Calculated properties

With Boltzmann equation in r²SCAN+U, we obtain for Li4Cr5Ti3O16 in Cm, No. 8 a proportion of κ_lat due to intermode phonon tunnelling at 300 K (Boltzmann transport, r²SCAN+U) of 14.66 % and an average frequency-normalised phonon broadening at 300 K from r2SCAN+U Boltzmann transport calculations of 2.98 %.
With Boltzmann equation in r²SCAN+U, we obtain for Ca2Mn3O8 in C2/m, No. 12 a proportion of κ_lat due to intermode phonon tunnelling at 300 K (Boltzmann transport, r²SCAN+U) of 2.00 % and an average frequency-normalised phonon broadening at 300 K from r2SCAN+U Boltzmann transport calculations of 0.80 %.
Calculations on SnVO4 in Cmmm with Boltzmann equation in r²SCAN+U yield a proportion of κ_lat due to intermode phonon tunnelling at 300 K (Boltzmann transport, r²SCAN+U) of 1.94 % and a r2SCAN+U average phonon linewidth-to-frequency ratio at 300 K of 1.7 %.
With Boltzmann equation in r²SCAN+U, we obtain for Sm2NiPtO6 in P21/c, No. 14 a proportion of κ_lat due to intermode phonon tunnelling at 300 K (Boltzmann transport, r²SCAN+U) of 5.49 % and an average frequency-normalised phonon broadening at 300 K from r2SCAN+U Boltzmann transport calculations of 2.06 %.
With Boltzmann equation in r²SCAN+U, we obtain for Mn3WO6 in R-3, No. 148 a proportion of κ_lat due to intermode phonon tunnelling at 300 K (Boltzmann transport, r²SCAN+U) of 32.72 % and a r2SCAN+U average phonon linewidth-to-frequency ratio at 300 K of 6.0 %.
Calculations on pseudobrookite iron(III) titanate with Boltzmann equation in r²SCAN+U yield a proportion of κ_lat due to intermode phonon tunnelling at 300 K (Boltzmann transport, r²SCAN+U) of 7.62 % and an average frequency-normalised phonon broadening at 300 K from r2SCAN+U Boltzmann transport calculations of 3.07 %.
Calculations on orthorhombic perovskite calcium manganese oxide with Boltzmann equation in r²SCAN+U yield a proportion of κ_lat due to intermode phonon tunnelling at 300 K (Boltzmann transport, r²SCAN+U) of 7.58 % and a r2SCAN+U average phonon linewidth-to-frequency ratio at 300 K of 1.6 %.
Calculations on Cu2CdO4 in I41/a, No. 88 with Boltzmann equation in r²SCAN+U yield a proportion of κ_lat due to intermode phonon tunnelling at 300 K (Boltzmann transport, r²SCAN+U) of 4.00 %, a ratio of maximum to minimum directional lattice thermal conductivity at 300 K from the Boltzmann transport equation with r2SCAN+U of 1.26, a lattice thermal conductivity along the least conductive direction at 300 K (BTE, r2SCAN+U) of 8.50 W/m-K, an average frequency-normalised phonon broadening at 300 K from r2SCAN+U Boltzmann transport calculations of 1.50 % and a Tr(κph)/3 at 300 K from the phonon Boltzmann equation at the r2SCAN+U level of 9.24 W/m-K.
Calculations on BiCu3Co4O12 in Im-3, No. 204 with Boltzmann equation in r²SCAN+U+rVV10 yield a proportion of κ_lat due to intermode phonon tunnelling at 300 K (Boltzmann transport, r²SCAN+U) of 6.00 % and an average frequency-normalised phonon broadening at 300 K from r2SCAN+U Boltzmann transport calculations of 1.80 %.
Calculations on LaFe3(BO3)4 (lanthanum ferroborate) in R32, No. 155 with Boltzmann equation in r²SCAN+U yield a proportion of κ_lat due to intermode phonon tunnelling at 300 K (Boltzmann transport, r²SCAN+U) of 13.07 % and a r2SCAN+U average phonon linewidth-to-frequency ratio at 300 K of 2.0 %.
With Boltzmann equation in r²SCAN+U, we obtain for CaMo2O4 in Fd-3m, No. 227 a proportion of κ_lat due to intermode phonon tunnelling at 300 K (Boltzmann transport, r²SCAN+U) of 3.61 % and an average frequency-normalised phonon broadening at 300 K from r2SCAN+U Boltzmann transport calculations of 0.84 %.
With Boltzmann equation in r²SCAN+U, we obtain for Ni2Te3O8 in C2/c, No. 15 a proportion of κ_lat due to intermode phonon tunnelling at 300 K (Boltzmann transport, r²SCAN+U) of 10.00 % and an average frequency-normalised phonon broadening at 300 K from r2SCAN+U Boltzmann transport calculations of 2.20 %.
With Boltzmann equation in r²SCAN+U, we obtain for murdochite-type Ni6MnO8 in Fm-3m a proportion of κ_lat due to intermode phonon tunnelling at 300 K (Boltzmann transport, r²SCAN+U) of 2.94 % and a r2SCAN+U average phonon linewidth-to-frequency ratio at 300 K of 1.6 %.
Calculations on CeCdV2O8 in I-4m2 with Boltzmann equation in r²SCAN+U yield a proportion of κ_lat due to intermode phonon tunnelling at 300 K (Boltzmann transport, r²SCAN+U) of 15.36 %, a ratio of maximum to minimum directional lattice thermal conductivity at 300 K from the Boltzmann transport equation with r2SCAN+U of 1.04, a lattice thermal conductivity along the least conductive direction at 300 K (BTE, r2SCAN+U) of 2.76 W/m-K, an average frequency-normalised phonon broadening at 300 K from r2SCAN+U Boltzmann transport calculations of 3.92 % and an average κ_lat (r2SCAN+U, 300 K) of 2.80 W/m-K.
Calculations on Co2P2O7 in P21/c with Boltzmann equation in r²SCAN+U yield a proportion of κ_lat due to intermode phonon tunnelling at 300 K (Boltzmann transport, r²SCAN+U) of 31.62 % and a r2SCAN+U average phonon linewidth-to-frequency ratio at 300 K of 6.2 %.
Calculations on LaMnInO5 in Pbam with Boltzmann equation in r²SCAN+U yield a proportion of κ_lat due to intermode phonon tunnelling at 300 K (Boltzmann transport, r²SCAN+U) of 5.47 % and a r2SCAN+U average phonon linewidth-to-frequency ratio at 300 K of 1.5 %.
With Boltzmann equation in r²SCAN+U, we obtain for Bi2NiO6 in P42/mnm a proportion of κ_lat due to intermode phonon tunnelling at 300 K (Boltzmann transport, r²SCAN+U) of 3.00 % and an average frequency-normalised phonon broadening at 300 K from r2SCAN+U Boltzmann transport calculations of 1.30 %.
With Boltzmann equation in r²SCAN+U, we obtain for ZnPt3O6 in Cmmm, No. 65 a proportion of κ_lat due to intermode phonon tunnelling at 300 K (Boltzmann transport, r²SCAN+U) of 0.97 %, a ratio of maximum to minimum directional lattice thermal conductivity at 300 K from the Boltzmann transport equation with r2SCAN+U of 1.68, a lattice thermal conductivity along the least conductive direction at 300 K (BTE, r2SCAN+U) of 16.47 W/m-K, an average frequency-normalised phonon broadening at 300 K from r2SCAN+U Boltzmann transport calculations of 1.32 % and an average κ_lat (r2SCAN+U, 300 K) of 22.1 W/m-K.
With Boltzmann equation in r²SCAN+U, we obtain for Ca6MnAl(BO3)6 in P-1, No. 2 a proportion of κ_lat due to intermode phonon tunnelling at 300 K (Boltzmann transport, r²SCAN+U) of 41.54 % and an average frequency-normalised phonon broadening at 300 K from r2SCAN+U Boltzmann transport calculations of 4.06 %.
Calculations on NiP4O11 in P21/c with Boltzmann equation in r²SCAN+U yield a proportion of κ_lat due to intermode phonon tunnelling at 300 K (Boltzmann transport, r²SCAN+U) of 23.52 % and an average frequency-normalised phonon broadening at 300 K from r2SCAN+U Boltzmann transport calculations of 2.50 %.
With Boltzmann equation in r²SCAN+U, we obtain for CrSbO4 (chromium antimonate) in Cmmm, No. 65 a proportion of κ_lat due to intermode phonon tunnelling at 300 K (Boltzmann transport, r²SCAN+U) of 0.32 % and a r2SCAN+U average phonon linewidth-to-frequency ratio at 300 K of 0.6 %.
With Boltzmann equation in r²SCAN+U, we obtain for Mg2MnF6 in P-31m a proportion of κ_lat due to intermode phonon tunnelling at 300 K (Boltzmann transport, r²SCAN+U) of 5.05 % and a r2SCAN+U average phonon linewidth-to-frequency ratio at 300 K of 1.7 %.
With Boltzmann equation in r²SCAN+U, we obtain for SrCu2O3 in Cmmm a proportion of κ_lat due to intermode phonon tunnelling at 300 K (Boltzmann transport, r²SCAN+U) of 3.57 % and an average frequency-normalised phonon broadening at 300 K from r2SCAN+U Boltzmann transport calculations of 2.31 %.
Calculations on LuTiO3 in Pnma with Boltzmann equation in r²SCAN+U yield a proportion of κ_lat due to intermode phonon tunnelling at 300 K (Boltzmann transport, r²SCAN+U) of 11.00 % and an average frequency-normalised phonon broadening at 300 K from r2SCAN+U Boltzmann transport calculations of 2.50 %.